Computed values

We ran r2SCAN with HSE06 band edges on a Si dopant on an Al site in monoclinic TiAl4O8 [C2/m] (crystallographic site 4i, (x, y, z) = (0.46, 0, 0.29)) (remark: further charges may be stable; Its formation energy is below zero at every Fermi level, so either the crystal takes up this defect in bulk, or a competing phase that would limit it isn't listed) and found that its number of unpaired electrons (q = +1) is 0.00 and its number of unpaired electrons (q = 0) is 1.
When RhSbTe4 [P2/m] is calculated with r2SCAN+rVV10, the distance between the nearest rhodium and tellurium atoms is 2.68 Å and the distance between the nearest antimony and tellurium atoms is 2.98 Å.
When a F monovacancy in tetragonal Sr2BaF6 [I4/mmm] (4d (0, 0.5, 0.25), growth limit minimizing the defect's ΔH_f) is calculated with r2SCAN with HSE06 band edges (remark: further charges may be stable), the ΔE_f(q = +1) with the Fermi energy at the VBM is -6.38 eV, the ΔE_f(q = 0) with the Fermi energy at the VBM is 0.66 eV and the ΔE_f(q = -1) with the Fermi energy at the VBM is 9.04 eV.
We ran r2SCAN on 6-MnP4 (010) (half a layer of P termination above P) and found that its change in distance of the outermost P atoms from the slab midplane on relaxation is -0.28 Å.
When the (010) surface of Cu2ZnSiTeS3 [Cm] (ending in S over Cu, from the bulk band edges) is calculated with HSE06, the electron affinity χ is 4.04 eV.
We ran HSE06 on a random mixed crystal of Cu1.917Ag1.083AsS4 [Pmn21] and found that its calculated bandgap energy is 1.04 eV.
When a Fe dopant on a Zn site in tetragonal ZnSrPF [P4/nmm] is calculated with r2SCAN with HSE06 band edges, the E_ZPL (electron capture, initial charge +1) is 0.95 eV, the lattice reorganization energy λ (e⁻ capture, initial q = +1) is 0.28 eV, the mean phonon energy E_ph for capture of an electron by the +1 charge state is 29 meV, the Huang–Rhys factor S (lower bound, electron capture, q = +1) is 9.7, the classical activation energy for non-radiative electron capture by a centre of charge +1 is 0.40 eV and the photoluminescence peak energy for radiative recombination of a conduction-band electron with the defect in charge state +1 is 0.67 eV.
When an Al dopant on a Mg site in trigonal ordered Mg0.5Cd0.5Se [P3m1] is calculated with HSE06, the E(+/0) - E_VBM is 2.33 eV and the E_CBM - E(+/0) is 0.04 eV.
When a Sn-on-Cd antisite in tetragonal SnCdAg2S4 [I-42m] (at the defect's most favorable μ limit) is calculated with r2SCAN+rVV10 with HSE06 band edges (remark: further charges may be stable), the ΔH_f (E_F = E_VBM + E_g/2) is 0.99 eV.
When the (10-11) surface of BaLaZn2Ge2 [P-3m1] (ending in half a plane of La over Zn) is calculated with r2SCAN, the mean tensile surface stress (τ_11 + τ_22)/2 is 0.5 N/m.
We ran HSE06 on the (01-15) surface of Ba2La2CoTe2O12 [R-3] (ending in O (out of TeO3) over LaO2, Ba, O, TeO2 (out of TeO3), Co, TeO3, O, Ba, LaO2, LaO2, Ba, O, TeO3 and Co, from the bulk band edges) and found that its IP is 6.04 eV.
When the C-Ga pair (C_Si–Ga_Si) in 4H-SiC [P63mc] is calculated with r2SCAN, the E(d = 4.36 Å) − E(nearest pair) for q = -1 (lowest found) is 0.06 eV.
We ran r2SCAN+rVV10 on rhombohedral PrKS2 (10-11) [R-3m] (half a layer of K termination above S) and found that its change in distance of the outermost K atoms from the slab midplane on relaxation is -0.02 Å.
When a Ba dopant on a K site in rhombohedral DyKS2 [R-3m] (at the defect's most favorable μ limit) is calculated with r2SCAN+rVV10 with HSE06 band edges, the ΔH_f (E_F = E_VBM + E_g/2) is -0.99 eV.
We ran r2SCAN with HSE06 band edges on a Li monovacancy in orthorhombic Pb3Li14Rb2O14 [Immm] (16o position, fractional coordinates 0.23, 0.34, 0.13) (remark: further charges may be stable) and found that its E(0/-) - E_VBM is 1.37 eV and its E_CBM - E(0/-) is 2.06 eV.
When a Se monovacancy in tetragonal InCuGeSe4 [I-4] is calculated with r2SCAN+rVV10 with HSE06 band edges, the 0–0 transition energy for hole capture starting from charge state -1 is 1.41 eV, the reorganisation energy λ for hole capture by a centre of charge -1 is 0.28 eV, the average phonon energy ⟨ħω⟩ for hole trapping at a defect of charge -1 is 16 meV, the Huang–Rhys factor S (lower bound, hole capture, q = -1) is 17.7, the classical hole capture barrier (q = -1) is 1.16 eV and the luminescence peak if a centre of charge -1 captures a hole radiatively is 1.13 eV.
We ran DD-RSH-CAM on an Al-on-Se antisite in rhombohedral Al2MgSe4 [R-3m] (remark: further charges may be stable) and found that its E(3+/2+) - E_VBM is 0.92 eV, its E_CBM - E(3+/2+) is 1.77 eV, its E(2+/+) - E_VBM is 1.25 eV, its E_CBM - E(2+/+) is 1.44 eV, its E(+/-) - E_VBM is 1.53 eV and its E_CBM - E(+/-) is 1.16 eV.
We ran r2SCAN with HSE06 band edges on Ru vacancy in TaRuAs [F-43m] (in the growth that favours it most) and found that its ΔE_f(q = +3) with the Fermi energy at the VBM is 1.41 eV, its ΔE_f(q = +2) with the Fermi energy at the VBM is 0.86 eV, its ΔE_f(q = +1) with the Fermi energy at the VBM is 1.90 eV, its ΔE_f(q = -1) with the Fermi energy at the VBM is 4.16 eV, its ΔE_f(q = -3) with the Fermi energy at the VBM is 6.77 eV and its ΔE_f(q = -4) with the Fermi energy at the VBM is 7.88 eV.
We ran HSE06 on a random mixed crystal of CaxBa1−xF2 (x = 0.25) [Pnma] and found that its calculated bandgap energy is 8.93 eV.
When orthorhombic Sr2GeSe2S2 (100) [Ama2] (half a layer of Sr termination above Se) is calculated with r2SCAN+rVV10, the change in distance of the outermost Sr atoms from the slab midplane on relaxation is -0.38 Å.
We ran HSE06 on the (10-10) surface of BaCaMgF6 [P-31c] (ending in Mg (out of CaMg) over 2 F, 2 F, Ca (out of CaMg) and 2 F, from the bulk band edges) and found that its IP is 9.82 eV.
When orthorhombic EuLiSb (100) [Pnma] (half a layer of Eu termination above Li) is calculated with r2SCAN+rVV10, the electron work function is 2.49 eV.
When orthorhombic WYN3 (100) [Ama2] (WYN3 termination above WYN3) is calculated with r2SCAN, the surface energy is 1.51 J/m^2.
We ran r2SCAN+U on orthorhombic BaCoSe2O6 (101) [Pnma] (Co termination above O, 2 O and Se) and found that its change in distance of the outermost Co atoms from the slab midplane on relaxation is -0.93 Å.
When a Nb-on-Li antisite in rhombohedral NbLi7O6 [R3] (site at 0 0 0, multiplicity 3, Wyckoff letter a) is calculated with HSE06 (remark: The perfect crystal gains by a distortion that a defect or a carrier set off in another calculation, so it is probably unstable at 0 K, and these numbers are for the undistorted form), the E(+/0) - E_VBM is 4.13 eV, the E_CBM - E(+/0) is 1.23 eV, the E(0/-) - E_VBM is 4.44 eV, the E_CBM - E(0/-) is 0.93 eV, the E(-/2-) - E_VBM is 5.14 eV and the E_CBM - E(-/2-) is 0.23 eV.
When the (0001) surface of Hf5Al2C3 [R-3m] (ending in Hf over C) is calculated with r2SCAN, the electron work function is 4.77 eV.
We ran r2SCAN+rVV10 with HSE06 band edges on a Mg dopant on a Cu site in tetragonal ZnCuAgSiTe4 [I-4] (at the defect's most favorable μ limit) (remark: further charges may be stable) and found that its ΔE_f(q = +1) with the Fermi energy at the VBM is 0.40 eV and its ΔE_f(q = 0) with the Fermi energy at the VBM is 1.36 eV.
When a N dopant on a P site in β-ZnP2 (Wyckoff 4e, fractional coordinates (0.08, 0.74, 0.89), defect formation energy minimized over allowed chemical potentials) is calculated with r2SCAN with HSE06 band edges, the ΔE_f(q = +2) with the Fermi energy at the VBM is 2.13 eV, the ΔE_f(q = +1) with the Fermi energy at the VBM is 1.42 eV, the ΔE_f(q = 0) with the Fermi energy at the VBM is 1.33 eV, the ΔE_f(q = -1) with the Fermi energy at the VBM is 3.28 eV and the ΔE_f(q = -2) with the Fermi energy at the VBM is 4.79 eV.
When a Ba dopant on a Rb site in monoclinic ThSrRb2S4 [P2/m] (Wyckoff 1e, x = 0.5, y = 0.5, z = 0) is calculated with HSE06 (remark: further charges may be stable), the E(+/0) - E_VBM is 3.09 eV and the E_CBM - E(+/0) is 0.11 eV.
We ran r2SCAN+rVV10 with HSE06 band edges on a Te monovacancy in vacancy-ordered double perovskite Cs2TeI6 and found that its E_ZPL (electron capture, initial charge +1) is 1.32 eV, its lattice reorganization energy λ (e⁻ capture, initial q = +1) is 0.74 eV, its mean phonon energy E_ph for capture of an electron by the +1 charge state is 12 meV, its Huang–Rhys factor S (lower bound, electron capture, q = +1) is 64.5, its classical activation energy for non-radiative electron capture by a centre of charge +1 is 0.11 eV and its photoluminescence peak energy for radiative recombination of a conduction-band electron with the defect in charge state +1 is 0.58 eV.
We ran HSE06 on the Ga-Ga pair (Ga_Sn–Ga_Sn) in α-SnO and found that its binding energy ((Ga_Sn-Ga_Sn)^{2+} from Ga_Sn^{+} + Ga_Sn^{+}, positive = bound) is 0.77 eV, its binding energy ((Ga_Sn-Ga_Sn)^{0} from Ga_Sn^{0} + Ga_Sn^{0}, positive = bound) is 0.58 eV and its binding energy ((Ga_Sn-Ga_Sn)^{2-} from Ga_Sn^{-} + Ga_Sn^{-}, positive = bound) is -0.18 eV.
We ran r2SCAN+rVV10 on rhombohedral HfNCl (0001) [R-3m] (Cl termination above Hf, from the bulk band edges) and found that its IP is 6.77 eV.